Calculated properties

crystal & symmetry & system & method & theoretical E_gap [eV] \\
\hline
Ga₂B₆N₅P₃ & P3m1 & - & GFN1-xTB (tight binding) & 0.86 \\
Ag2CdSnTeS2Se & Cm & +2.4% uniaxial strain along [010], other dimensions held & WC & 0.00 \\
AlGaP2Te4Se4 & P1 & - & HISS & 1.73 \\
Fe2NiPt & P4/mmm & - & r²SCAN & 0.00 \\
RuCu2O5 & I4mm & -2.4% biaxial strain in the (001) plane & mBEEF & 0.00 \\
ZnNaP & P6̄m2 & - & r2SCAN+D3(BJ)+SOC & 0.73 \\
Au₃K₂CsSb₂ & R3̄m & - & PBEsol+D3 & 0.61 \\
PdPtNi₄Mn₂ & Pmmm & +1.5% (001) biaxial strain & HISS & 0.00 \\